When K6AsBi (P-6m2) (+1% biaxial strain in the (10-10) plane) is calculated with WC, the strain energy Es is 0.678 meV per atom and the average in-plane normal stress (+ tensile, − compressive) is 0.258 GPa.
When VTiHfTe6 (P3m1, #156) (-0.8% (0001) biaxial strain) is calculated with r2SCAN+D3(BJ), the (0001) out-of-plane strain is 0.658 %.
We ran DFT (LDA) on SnHf2Se6 (C2/m, #12) (under +5.4% shear between [010] and [100]) (remark: doubtful: the gap is so narrow that the bands may be crossed or inverted) and found that its calculated minimum vertical band gap is 0.515 eV.
We ran rVV10 on PdFeAs (P4/nmm, #129) and found that its elastic stiffness coefficient c13 is 126.5 GPa, its elastic stiffness coefficient c33 is 223.5 GPa, its elastic stiffness coefficient c44 is 17.73 GPa, its maximum local spin moment is 1.205 Bohr magnetons, its Poisson's ratio νH in the Hill approximation is 0.408 and its polycrystalline longitudinal sound velocity is 4.558 km s⁻¹.
In experiments on unstrained AlPt (P213), the density is 12.8 g/cm³ (X-ray). We ran DFT-r2SCAN on B20 AlPt (P2_13, #198) (under uniaxial strain of +1% in the [110] direction) and found that its theoretical density is 12.66 g/cc, its nearest-neighbor distance averaged over all atoms is 2.598 Å, its minimum first-shell distance around Pt is 2.595 Å, its first-shell Pt bond distance (max.) is 2.639 Å and its mean ε_trans is -0.316 %.
When In4Cu9 (P-43m, #215) (P = 2.5 GPa) is calculated with DFT-HSE06, the DOS within ~0.4 eV of EF is 0.134 states/eV per atom.
We ran DFT-r2SCAN on Ti3VC2P2 (P-3m1) (+1.2% uniaxial strain along [0001]) and found that its mean ε_trans is -0.373 %.
When Mg2Sc2O5 (P63/mmc) (-4.5% uniaxial strain along [1-100]) is calculated with DFT-HSE06, the calculated energy band gap is 4.47 eV.
When Bi2RuO6 (C2/m, #12) (-1.6% (100) biaxial strain) is calculated with SevenNet-0 (machine-learned potential), the strain energy Es is 4.043 meV per atom and the average in-plane normal stress (+ tensile, − compressive) is -2.932 GPa.
We ran DFT-PBEsol on Nb2La5O12 (C2/m, #12) and found that its ΔEf is -3.33 eV atom⁻¹.
We ran DFT-PBEsol on AuCu3Te2 (I4_132, #214) and found that its volume per atom is 18.5 Å³/atom.
We ran DFT-PBEsol on PbGe9 (I-4m2) and found that its DOS within ~0.2 eV of EF is 0.089 states/eV per atom.
We ran DFT-r2SCAN on CuO (P4_2/mmc, #131) (under +3% shear between [001] and [100]) and found that its nearest-neighbor distance averaged over all atoms is 1.935 Å, its minimum first-shell distance around O is 1.934 Å and its first-shell O bond distance (max.) is 1.939 Å.
We ran SCAN on Bi2NiO6 (Pnnm, #58) and found that its calculated energy band gap is 0.00 eV.
When Mn4MoTi (F-43m, #216) (+0.8% (001) biaxial strain) is calculated with DFT-r2SCAN, the strain energy Es is 1.067 meV per atom and the average in-plane normal stress (+ tensile, − compressive) is 1.758 GPa.
We ran vdW-DF3-opt2 on ordered Ge0.125Si0.875 (R-3m, #166) (+1.6% (0001) biaxial strain) and found that its DOS within ~0.2 eV of EF is 0.465 states/eV per atom, its strain energy Es is 5.144 meV per atom and its average in-plane normal stress (+ tensile, − compressive) is 2.250 GPa.